## zinc silicate-V (Imma), substitutional As impurity at the Zn site (As_Zn) (site 2 of 3), 1/8 substitution
optB88-vdW results
energy of substitution: 4.4 eV

## Zr3AlC2 MAX phase (P63/mmc), Cd substituting for Zr (6-fold site), 1 in 18
r²SCAN results
energy of substitution: 5.8 eV